Computed values

[drift-diffusion with the PBEsol/HSE06 barrier] dielectric stack of 1.8 nm HfO2 over 0.7 nm SiO2 topped with TaC and containing 1 capping-plane titanium and 2 oxygen-plane nitrogen atoms: threshold voltage = 0.336 V
[r²SCAN] NbN/1.8 nm HfO2/1 nm SiO2 (cap plane: 1 Mg, O plane: 3 N, 2nd-plane vacancies: 2): threshold voltage = 0.628 V, log10 of the gate leakage = -7.69 A/cm², effective work function = 4.85 eV
[LDA] WC/HfO2 (2.4 nm)/SiO2 (0.7 nm) with 1 C and 2 N in the oxygen plane: threshold voltage = 0.271 V, channel charge = 5.83 10¹²/cm², effective work function = 4.48 eV, work of separation = 8.42 J/m²
[LDA] HfN/HfO2 (2.1 nm)/SiO2 (0.5 nm) gate stack with 3 N in the oxygen plane and 4 C in the second plane: threshold voltage = -0.264 V, log10 of the gate leakage = -1.61 A/cm², channel charge = 17.8 10¹²/cm², effective work function = 3.93 eV, work of separation = 8.79 J/m²
[PBE] MoC metal gate on 1.8 nm of HfO2 over 0.7 nm of SiO2 with 2 aluminum atom(s) in the capping plane and with 3 oxygen-plane and 4 contact-plane sites vacant: threshold voltage = 0.869 V, log10 of the gate leakage = -9.11 A/cm², channel charge = 0.00125 10¹²/cm², effective work function = 5.07 eV, work of separation = 5.72 J/m²
[LDA] TiN/HfO2(1.4 nm)/SiO2(1 nm) MOS structure whose oxygen plane contains 2 N: threshold voltage = 0.0198 V, log10 of the gate leakage = -2.76 A/cm², channel charge = 8.98 10¹²/cm², effective work function = 4.24 eV, work of separation = 6.32 J/m²